Mg2Ti4CN (P-3m1)
functional: PET-MAD-S 1.6 (machine-learned potential)
min. optical phonon freq. at Γ (imag. as negative): 59.42 cm-1